First-principles data

bare tetragonal W2N(001), of the β-Mo2N type, etch step *W + *NH2 + HF(g) → *W-F + NH3(g) (HF turning NH2 into NH3; once the site has reacted with 2 HF), periodic surface cell, 1.46 nm² in area by r²SCAN+rVV10 (remark: the surface is metastable, as it has a lower form) => r(W-F) at the TS, bond formed 2.25 Å, r(N-H) at the TS, bond formed 1.51 Å, r(F-H) at the TS, bond broken 1.05 Å, N-W interatomic distance at the saddle point, shorter of two bonds the reaction breaks 2.17 Å, N-W distance at the transition state, a bond that the reaction breaks, longer of two 2.51 Å, lower bound on the barrier's imaginary frequency along the reaction coordinate at the transition state 373 cm⁻¹